First-principles data

CsPd3Pb5 [P6/mmm], no spin
functional: r2SCAN+rVV10
density: 9.80 g/cm³
cohesive energy: 3.54 eV/atom
states at Fermi level: 0.74 per eV per atom

Mg2PoTe [R-3m]
functional: r2SCAN+rVV10
density: 5.88 g/cm³
energy above competing phases: 39 meV/atom
cohesive energy: 2.99 eV/atom

LiRuGe [Cmcm]
functional: r2SCAN
density: 6.95 g/cm³
cohesive energy: 4.22 eV/atom
states at Fermi level: 0.319 per eV per atom

PbMo6S8 [R-3]
functional: r2SCAN
density: 5.99 g/cm³
energy above competing phases: -14 meV/atom
cohesive energy: 4.81 eV/atom
states at Fermi level: 0.54 per eV per atom
lab value: density 6.18 g/cm³ (Chevrel)

K3PO4 [Pnma]
functional: r2SCAN
density: 2.63 g/cm³
energy above competing phases: -186 meV/atom
cohesive energy: 4.56 eV/atom
lab value: density 2.56 g/cm³ (orthorhombic, given as specific gravity)

HgSnCl6 [P312]
functional: r2SCAN+rVV10
density: 4.48 g/cm³
energy above competing phases: 31 meV/atom
cohesive energy: 2.54 eV/atom

ScTe5 [Cmcm]
functional: r2SCAN+rVV10
density: 5.63 g/cm³
energy above competing phases: 60 meV/atom
cohesive energy: 3.33 eV/atom
states at Fermi level: 0.26 per eV per atom

RbNaHfF6 [P-1]
functional: LDA
density: 5.54 g/cm³

La2Sb [I4/mmm]
functional: r2SCAN+rVV10
density: 6.81 g/cm³
energy above competing phases: -36 meV/atom
cohesive energy: 4.84 eV/atom
states at Fermi level: 0.91 per eV per atom
lab value: density 6.87 g/cm³ (298 K, X-ray density)

La2TeS2 [P-3m1]
functional: r2SCAN+rVV10
density: 5.18 g/cm³
energy above competing phases: -23 meV/atom
cohesive energy: 5.77 eV/atom

NaGe2N3 [Cm]
functional: r2SCAN
density: 4.77 g/cm³
energy above competing phases: 19 meV/atom
cohesive energy: 4.19 eV/atom

RaBaMgH6 [P3m1]
functional: r2SCAN
density: 4.93 g/cm³
energy above competing phases: 3 meV/atom
cohesive energy: 2.67 eV/atom

GaAsO4 [P-421m]
functional: r2SCAN
density: 6.09 g/cm³
energy above competing phases: 41 meV/atom
cohesive energy: 4.45 eV/atom
lab value: GaAsO4 (hexagonal, P3121): density 4.2 g/cm³

orthorhombic perovskite strontium zirconium trioxide [Pnma]
functional: r2SCAN+rVV10
density: 5.47 g/cm³
energy above competing phases: 117 meV/atom
cohesive energy: 6.83 eV/atom
lab value: density 5.52 g/cm³ (theoretical (X-ray) density, alternative report)

La2Ce2O7 (lanthanum cerate) [Fd-3m]
functional: r2SCAN
density: 6.36 g/cm³
energy above competing phases: 15 meV/atom
cohesive energy: 6.93 eV/atom

layered antiperovskite Li7O2Br3 [I4/mmm]
functional: r2SCAN
density: 3.18 g/cm³
energy above competing phases: 23 meV/atom
cohesive energy: 3.57 eV/atom

CsHf3ZrN5 [R3m]
functional: r2SCAN+rVV10
density: 10.02 g/cm³
energy above competing phases: 43 meV/atom
cohesive energy: 6.81 eV/atom
states at Fermi level: 0.18 per eV per atom

NiS2 (nickel disulphide) [C2/c]
functional: r2SCAN+rVV10
density: 4.47 g/cm³
energy above competing phases: 152 meV/atom
cohesive energy: 3.99 eV/atom
states at Fermi level: 0.10 per eV per atom
lab value: NiS2 (vaesite, pyrite type, Pa-3): density 4.45 g/cm³ (X-ray density from cell)

Cs3Sc2I2Cl7 [C2/c]
functional: r2SCAN+rVV10
density: 3.60 g/cm³
energy above competing phases: 30 meV/atom
cohesive energy: 3.93 eV/atom

Ca2IrTaO6 [R-3]
functional: r2SCAN
density: 7.68 g/cm³
energy above competing phases: 67 meV/atom
cohesive energy: 6.28 eV/atom

KN3 [R-3m]
functional: r2SCAN+rVV10
density: 1.71 g/cm³
energy above competing phases: 43 meV/atom
cohesive energy: 4.03 eV/atom
lab value: KN3 (I4/mcm): density 2.038 g/cm³

BaYBi [I4/mmm]
functional: PBE
density: 6.32 g/cm³
energy above competing phases: 36 meV/atom
cohesive energy: 3.59 eV/atom
states at Fermi level: 0.93 per eV per atom

CaCu5-type LaCu5 [P6/mmm]
functional: r2SCAN
density: 8.13 g/cm³
energy above competing phases: -13 meV/atom
cohesive energy: 4.04 eV/atom
states at Fermi level: 0.61 per eV per atom

CoNiSi [Pnma]
functional: r2SCAN
density: 7.68 g/cm³
energy above competing phases: 16 meV/atom
cohesive energy: 5.09 eV/atom
states at Fermi level: 0.43 per eV per atom